Computed values

BeGa2SnN4 [I-42m] by r²SCAN+rVV10 → ΔEf -0.60 eV atom⁻¹
ScAl3C3 [P6_3/mmc] by r²SCAN+rVV10 → ΔEf -0.50 eV atom⁻¹
Li6BeO4 [Pmmn] by r2SCAN → ΔEf -2.17 eV atom⁻¹
LaTaO4 [C2/c] by r2SCAN → ΔEf -3.52 eV atom⁻¹
AlCH [P4/nmm] by r²SCAN+rVV10 → ΔEf -0.10 eV atom⁻¹
Pb6TiO8 [P21] by r2SCAN → ΔEf -1.63 eV atom⁻¹
La2SnS5 [Pbam] by r2SCAN → ΔEf -1.78 eV atom⁻¹
CaYIr3Pt [R3m] by r2SCAN → ΔEf -0.81 eV atom⁻¹
Bi3Co2NbO9 [P2_1/c] by r²SCAN+U → ΔEf -1.72 eV atom⁻¹
Sn2SbAs3 [I4/mmm] by r²SCAN+rVV10 → ΔEf -0.03 eV atom⁻¹
SnSO4 [Pnma] by r2SCAN → ΔEf -1.46 eV atom⁻¹ [measured: formation enthalpy -1.53 eV/atom]
RbGaSi7P2 [Pm] by HSE06 → ΔEf -0.18 eV atom⁻¹
Ti3BeB5 [Imma] by r2SCAN → ΔEf -0.95 eV atom⁻¹
zinc-blende CoN by r²SCAN+rVV10 → ΔEf 0.07 eV atom⁻¹
Cu2WO4 [I41/a] by r²SCAN+U → ΔEf -1.33 eV atom⁻¹
ZnTeO4 [Cmmm] by r2SCAN → ΔEf -1.23 eV atom⁻¹